tantalum silicide TaSi2 in P6222, Ta randomly substituted for Si, concentration 18% on the silicon sublattice, 12.2 per 100 sites overall by PBEsol => calculated density 10.7 g/cm3, ΔV/V_0 vs. the defect-free crystal with equal site count (uncertainty ≥ 0.5 percentage points) 5.5 %
an isolated pair of neutral Kr and Pd atoms, lowest electronic state found, relative to the separate atoms by scalar-relativistic r2SCAN (remark: not checked against measurements) => V(r = 0.7 Å) 810.8 eV, V(r = 0.8 Å) 500.1 eV, V(r = 0.9 Å) 306.5 eV, V(r = 1 Å) 187.9 eV, V(r = 1.1 Å) 116.9 eV, V(r = 1.2 Å) 73.95 eV
a (001) superlattice of rutile TiO2 and SiO2, 3 and 1 cation planes in turn, stress-free, space group Amm2, the ideal rutile cell's axes a ≤ b by PBEsol (remark: not checked against measurements; undoped rutile TiO2 comes out much too soft) => average a-axis polar displacement of titanium atoms 0.095 Å, mean Ti polar displacement along the b axis 0.095 Å, avg. Ti polar shift ∥ c 0.000 Å
amorphous In-Ga oxide (In:Ga = 3:1), Ga atom (bonded to 5 O; 3.46 Å from the defect) at interstitial H (charge -1; as H on metal; nearest metals In at 1.8 Å, In at 2.0 Å, Ga at 3.3 Å, Ga at 3.4 Å and Ga at 3.5 Å) by LAK on r2SCAN geometries (remark: such values missed their lab check; a learned potential made the glass; usually not the lowest form at this charge; includes a lasting rearrangement of the glass; the sign means little, as η is near 1) => NQCC C_Q for Ga-71 -18.0 MHz
baddeleyite (ZrO2), Ru(Zr), total magnetic moment 2 μB for q = +2 and 3 μB for q = +1 by DD-r2SCAN (remark: the spin is unsure; a lower electronic state was found; such values missed their lab check) => effective vibrational energy ħΩ of the charge +2 state along the +2/+1 configuration coordinate 34 meV, energy released on relaxing charge state +1 from the equilibrium geometry of charge state +2 to its own 1.57 eV, Huang–Rhys factor on the q = +1 potential energy surface, starting from the q = +2 structure 53, effective vibrational energy ħΩ of the charge +1 state along the +2/+1 configuration coordinate 26 meV, free-to-bound emission linewidth at 0 K (electron capture in charge state +2) 0.57 eV
the reaction SiH2* → SiH* + H* on Ir(111) by harmonic transition-state theory on rev-vdW-DF2 (remark: this method missed its lab check on barriers; no saddle was found on the path) => log10 of the site-normalized backward rate constant in s⁻¹ at unit coverages, 300 °C 5.4
Si0.5Ge0.5(100)-(2×1), with one H on each dimer atom, surface Si atom (bonded to H, Si and Ge, and to Si of the adsorbate; 0.1 Å above the adsorbate-free surface's top heavy atom) beside reacted SiH2 (inserted into a surface Ge-Si bond), coverage 0.82 per nm² by HSE06 ΔSCF on r2SCAN+rVV10 geometries (remark: its lab check passed, but had no case like this; one random arrangement of the alloy; other products may be lower) => E_B(Si 2p3/2) (adsorbate-free surface E_vac = 0, calibrated to one experimental line) 104.18 eV, ΔBE(Si 2p3/2) vs. the substrate peak 0.18 eV
amorphous Ga-Zn oxide (Ga:Zn = 2:1), O atom (neighbours Ga at 1.86 Å (which has 4 O), Ga at 1.91 Å (5 O), Ga at 1.98 Å (4 O); 2.23 Å from the defect) at an O vacancy holding one H (charge +1; as H on metal; the missing O was bonded to 3 Ga; nearest metals Ga at 1.8 Å, Ga at 2.0 Å, Ga at 2.3 Å, Zn at 3.2 Å and Ga at 3.3 Å) by LAK ΔSCF on r2SCAN geometries (remark: not checked against measurements; a learned potential made the glass; without the cell's charged background, about 0.2 eV higher per unit of positive charge) => core-electron binding energy shift ΔCEBE of O 1s from the O mean in the defect-free film 0.63 eV
SiH3(NiPr2) adsorbate on a clean InP(110) substrate, non-dissociative adsorption, θ = 0.68 nm⁻² by RPBE-D3//r2SCAN+rVV10 (remark: the same calculation in r2SCAN+rVV10 missed its lab check) => electronic adsorption energy ΔE_ads, exothermic negative -0.64 eV
Si(111) with one H bonded to every outermost Si atom, etch step (*Si)3SiH + H2(g) → (*Si)2SiH2 + *SiH (H2 breaking the Si-Si back bond), 1.15 nm² surface cell by rev-vdW-DF2//r2SCAN+rVV10 (remark: not checked against measurements) => adsorption energy of the reactant in the initial state, negative when bound -0.03 eV, reaction energy ΔE_r from the isolated reactants to the product 0.85 eV
Al2O3/InAs(001) stack (In-terminated substrate), In atom (bonded to 2 O at 2.05 to 2.10 Å and 2 As at 2.61 to 2.62 Å; 0.7 Å into the InAs from the interface) in a stack by HSE06 (remark: one small model of the interface) => indium partial atomic charge (IAO scheme, ground state) 0.80 e
single gas-phase pair of neutral P and Rh atoms, lowest state found, head-on (180° c.m. scattering), c.m. energies by scalar-relativistic MP2 (remark: not checked against measurements) => turning-point distance for a collision energy of 10 eV 1.384 Å, turning-point distance for a collision energy of 30 eV 1.220 Å, turning-point distance for a collision energy of 100 eV 0.994 Å, turning-point distance for a collision energy of 300 eV 0.777 Å, turning-point distance for a collision energy of 1000 eV 0.538 Å, turning-point distance for a collision energy of 3000 eV 0.367 Å
W on Se's site in free-standing monolayer WSe2 (2H) under 4% biaxial tension by dielectric-dependent range-separated hybrid r2SCAN (remark: such values missed their lab check) => acceptor level (−1/0) above E_v 1.64 eV, acceptor level (−1/0) below E_c 0.31 eV, charge-state transition energy E(0/-1) on the absolute vacuum scale -4.21 eV
oxygen vacancy in amorphous indium–gallium–zinc oxide (In:Ga:Zn atomic ratio 1:2:1), E_F at CBM, ½O2 as reference state, 171-atom structure no. 6 by DD-PBE0 (remark: a learned potential made the glass; not checked against measurements) => ΔE_f of the most stable configuration among the sites, q = +2 3.37 eV, ΔE_f of the most stable configuration among the sites, q = 0 2.52 eV
pristine (0001) face of the α polymorph of Al2O3, ordered monolayer of the carboxylic acid C13H26O2 (R-COOH → RCOO* + H*, R = dodecyl, H* on a surface anion), packing density 2.56 molecules/nm², 1 per supercell by r2SCAN+rVV10 on rev-vdW-DF2 geometries (remark: this kind of calculation missed its lab check; such changes were mostly too negative) => work function shift ΔΦ on coating (vacuum-level step, excluding band bending) -0.19 eV
gas-phase reaction Si(NEtMe)(OMe)3 → Si(NEtMe)(OMe)2 + OMe by a collision-limit estimate on CCSD(T)//PBE0-D3(BJ) (remark: not checked against measurements) => log10 of the upper-bound first-order rate constant (s⁻¹) in the high-pressure limit at 200 °C -37.6, log10 of the upper-bound first-order rate constant (s⁻¹) in the high-pressure limit at 300 °C -27.7, log10 of the upper-bound first-order rate constant (s⁻¹) in the high-pressure limit at 400 °C -20.7
titanium nitride Ti2N in P42/mnm, bound O–vacancy pair, with the vacancy on the Ti site,, O coordinated by 5 Ti and 2 N by r²SCAN (remark: not checked against measurements) => interstitial O–vacancy binding energy without zero-point correction (positive = attractive) 0.42 eV, ZPE-corrected binding energy of interstitial oxygen to the vacancy (positive for attraction) 0.42 eV
adsorbate-free CoSi2(111) cut to expose an intact Si-Co-Si sandwich layer, C atom (bonded to 3 H and N; one of 6 alike) of intact adsorbed ZrCp(NMe2)3, coverage 0.91 × 10¹⁴ cm⁻² by r2SCAN ΔSCF on r2SCAN+rVV10 geometries (remark: not checked against measurements) => ΔBE(C 1s) vs. C bonded to 3 H and N in CpZr(NMe2)3(g), after adding the work function Φ of the adsorbate-free surface -0.12 eV, initial-state part of the C 1s shift (relative to C bonded to 3 H and N in gaseous ZrCp(NMe2)3, after adding the adsorbate-free surface's work function) 2.01 eV, final-state (screening) part of the C 1s shift (relative to C bonded to 3 H and N in gaseous ZrCp(NMe2)3, after adding the adsorbate-free surface's work function) -2.13 eV
dissociation of adsorbed Si2H6 into adsorbed SiH3SiH2 and H on O-precovered Mo(110) (10.7 O atoms per nm²), surface cell area 1.12 nm² by rev-vdW-DF2 (remark: this method missed its lab check on clean surfaces' barriers; the layer rearranges into a higher form than its reference, and a lower one may exist; an adsorbate has partly split; an adsorbed state may be short-lived; it may split as it lands; the layer has a lower arrangement that the search missed; the barrier may be too low, as DFT didn't follow the whole path) => forward barrier E_a,fwd, referenced to the adsorbed reactant 0.48 eV
a-InGaZnO4 obtained at a quenching rate of 270 K ps⁻¹, In atom (neighbours O at 2.10, 2.11, 2.12 and 2.27 Å; nearest metal In at 2.92 Å; 1.49 Å from the defect) at an O vacancy (charge +1; the missing O was bonded to 3 In and 1 Ga; nearest metals In at 1.5 Å, In at 2.1 Å, In at 2.4 Å, Ga at 2.8 Å and In at 3.6 Å) by r²SCAN (remark: a learned potential made the glass; this form is never the stable one in HSE06) => spin-up minus spin-down s-electron count in the atomic PAW sphere 0.036 electrons, p-projected spin density integrated over the atomic PAW sphere 0.016 electrons, atomic d spin population ρ_d within the PAW radius 0.007 electrons
rearranged amorphous Si3N4 with NH2 and NH groups, recoil ejection of H from the surface, outermost H coordinated to 1 N of the surface, kicked straight out along the normal, lateral cell area 1.16 nm², 0 K by RPBE on r2SCAN geometries (remark: not checked against measurements; a learned potential made the glass) => unrelaxed removal energy of neutral H (all atoms fixed) 5.04 eV
(N2)_S in free-standing monolayer 2H-WS2 by HSE06 (remark: the same atoms are lower as another defect; such values missed their lab check) => donor level (0/+1) above E_v 0.17 eV, donor level (0/+1) below E_c 2.19 eV, charge-state transition energy E(+1/0) on the absolute vacuum scale -5.94 eV
2H-MoSe2 (P63/mmc) with V on 2% of the Mo sites (3.2×10²⁰ cm⁻³), bulk layered crystal, periodic array of neutral dopants, at the undoped r2SCAN+rVV10 lattice, no spin-orbit coupling by TASK on r2SCAN+rVV10 geometries (remark: the same calculation in HSE06 missed its lab check) => hole optical effective mass 0.961 m₀, ħω_p 0.681 eV
aqueous cleavage of the Si-O bond of SiH-O at a corner of the cage Si4O6, whose other corners bear H (a cluster model of hydrogen silsesquioxane) by HF, extra explicit waters: 3, etchant: 1 M, mechanism: associative by LC-ωPBE-D3(BJ)/SMD//B3LYP-D4 (remark: this method missed its lab check; the change with temperature is unreliable) => log10 of the per-bond transition state theory rate in s⁻¹ at 80 °C in 1 M etchant 5.5